Simulation summary

an O vacancy in amorphous In-Ga-Sn-Zn oxide (In:Ga:Sn:Zn = 2:1:1:2) (Fermi energy at EC, chemical potential set by ½O₂) was studied in HSE06 (relaxed in HSE06) (remark: a learned potential made the glass; not checked against measurements; some of its traps are shallow in r2SCAN, and may ionise in a larger cell), where its site-to-site variation (standard deviation) of ΔHf for the defect with charge 0 equals 0.44 eV.
Within HSE06, a substitutional fluorine impurity (F_O) in amorphous In-Ga-Zn-O of composition In:Ga:Zn = 1:1:2 (Fermi level at Ec, μ referenced to ½E[F₂] and ½E[O₂]) (remark: a learned potential made the glass; not checked against measurements) is found to have a site-to-site variation (standard deviation) of ΔHf for the defect with charge +1 of 0.30 eV.